DFT results

Task: estimate the LAK on r²SCAN geometries result for an H atom (neighbours Zn at 1.64 Å (which has 3 O), Zn at 1.76 Å (4 O); nearest O at 2.54 and 2.66 Å) at interstitial H (charge -1; as H on metal; nearest metals Zn at 1.6 Å, Zn at 1.8 Å, Ga at 2.8 Å, Ga at 3.0 Å and In at 3.1 Å) in amorphous phase of InGaZnO$_4$ (3 K/ps quench) (remark: such values missed their lab check, which had only other elements; a learned potential made the glass; usually not the lowest form at this charge).
Answer: ²H NMR quadrupolar coupling parameter C_Q -0.043 MHz and asymmetry parameter of the nuclear quadrupole interaction 0.87